DFT results

Within SOGGA, Ga(Zn) (6-fold site) in Cu2ZnO4 (space group R3m) (1 in 4) is found to have a density of states within about 0.4 eV of the Fermi level of 0.769 states/eV per atom.
MgCd2Sc3Ta3 (space group Fmm2) was studied in DFT (PBEsol), where its energy of mixing from MgScTa and CdScTa in the I4mm structure equals -15.87 meV/atom.
Within BLYP, Ge(Al) (next to 3 P and 1 Sb) in Al5PAsSb3 (space group R3m) (1 in 20) (remark: doubtful: the moment doesn't fit the electron count, so bands are partly filled on this k-mesh) is found to have a net spin moment of the cell of 0.557 μB and a largest spin moment on one atom of 0.082 μB.
Within DFT (PBEsol), Ni(Pd)^{0} in PdNi2InSb (space group P3m1) (30-atom cell, from the pure elements) is found to have a formation energy of 0.66 eV.
Si3GeS4 (space group C2) was studied in SevenNet-l3i5 (machine-learned potential) (remark: doubtful: it includes the strain energy of another functional's geometry), where its energy of mixing from SiS and GeS in the Imma structure equals 1.595 meV/atom.
Within PET-OMat-S (machine-learned potential), Ti3MoC4 (space group C2/m) is found to have a bulk modulus of 273 GPa.
Within DFT (PBEsol), As(S) in Tl2HSI (space group P4mm) (1 in 6) (remark: doubtful) is found to have a net spin moment of the cell of 0.333 μB and a largest spin moment on one atom of 0.056 μB.
Ge(In) in hexagonal GdInO3 (1 in 6) was studied in hybrid DFT (HSE06) (remark: doubtful), where its net spin moment of the cell equals 42 μB and its largest spin moment on one atom equals 6.843 μB.
Within DFT (PBEsol), ScSbTe (space group Pnma) is found to have a lowest optical phonon at the zone centre (negative if imaginary) of 62.04 cm⁻¹.
Within vdW-DF3-opt2, Sr3AlO (space group Pm-3m) is found to have a volume of 27.0 Å³ per atom.
Li(Ag) (next to 4 Ag and 12 Au) in SrAu8Ag3 (space group Cm) (11.1% Li) was studied in DFT (PBEsol), where its density of states within about 0.4 eV of the Fermi level equals 0.240 states/eV per atom.
H(i)^{0} in Li2MnTeO6 (space group C2) (30-atom cell, from the pure elements) was studied in DFT (PBEsol), where its formation energy equals -0.24 eV.